YScNi2Si4 (space group Amm2, #38) / DFT-r2SCAN / per-atom electron population of the occupied Y(4d) states 2.3 / centroid of the occupied Y 4d PDOS (EF = 0) -3.05 eV / per-atom electron population of the occupied Sc(3d) states 1.9 / centroid of the occupied Sc 3d PDOS (EF = 0) -2.26 eV / per-atom electron population of the occupied Ni(3d) states 8.9 / centroid of the occupied Ni 3d PDOS (EF = 0) -2.77 eV
BaAu2GeSe4 (space group I222, #23) / r2SCAN+rVV10 / per-atom electron population of the occupied Ba(5p) states 6.0 / occupied Ba 5p band center relative to the valence band maximum -13.67 eV / per-atom electron population of the occupied Au(5d) states 9.6 / occupied Au 5d band center relative to the valence band maximum -3.70 eV / per-atom electron population of the occupied Ge(4s) states 1.3 / occupied Ge 4s band center relative to the valence band maximum -10.35 eV
La2RhIr (space group P21/m, #11) / DFT-r2SCAN / per-atom electron population of the occupied La(5d) states 2.1 / centroid of the occupied La 5d PDOS (EF = 0) -2.23 eV / per-atom electron population of the occupied La(4f) states 0.2 / centroid of the occupied La 4f PDOS (EF = 0) -1.62 eV / per-atom electron population of the occupied Rh(4d) states 8.4 / centroid of the occupied Rh 4d PDOS (EF = 0) -1.94 eV
SrMg6In4 (space group P-6m2) / DFT-r2SCAN / per-atom electron population of the occupied In(5s) states 1.6 / centroid of the occupied In 5s PDOS (EF = 0) -5.73 eV / per-atom electron population of the occupied In(5p) states 3.4 / centroid of the occupied In 5p PDOS (EF = 0) -2.19 eV
WAlSi (space group I4mm) / DFT-r2SCAN / per-atom electron population of the occupied W(5d) states 5.3 / centroid of the occupied W 5d PDOS (EF = 0) -2.29 eV / per-atom electron population of the occupied Al(3p) states 2.1 / centroid of the occupied Al 3p PDOS (EF = 0) -4.05 eV / per-atom electron population of the occupied Si(3p) states 2.8 / centroid of the occupied Si 3p PDOS (EF = 0) -3.79 eV
NbMnFeSi (space group F-43m, #216) / DFT-r2SCAN / per-atom electron population of the occupied Nb(4d) states 4.3 / occupied Nb 4d band center relative to the valence band maximum -3.33 eV / per-atom electron population of the occupied Mn(3d) states 6.1 / occupied Mn 3d band center relative to the valence band maximum -1.54 eV / per-atom electron population of the occupied Fe(3d) states 7.0 / occupied Fe 3d band center relative to the valence band maximum -1.95 eV
La3Au8In3 (space group Immm, #71) / DFT-r2SCAN / per-atom electron population of the occupied In(5s) states 1.2 / centroid of the occupied In 5s PDOS (EF = 0) -5.87 eV / per-atom electron population of the occupied In(5p) states 2.3 / centroid of the occupied In 5p PDOS (EF = 0) -3.40 eV
Ta3Mo2Pd (space group P4/mmm, #123) / DFT-r2SCAN / per-atom electron population of the occupied Ta(5d) states 3.8 / centroid of the occupied Ta 5d PDOS (EF = 0) -2.52 eV / per-atom electron population of the occupied Mo(4d) states 5.4 / centroid of the occupied Mo 4d PDOS (EF = 0) -2.27 eV / per-atom electron population of the occupied Pd(4d) states 9.1 / centroid of the occupied Pd 4d PDOS (EF = 0) -4.20 eV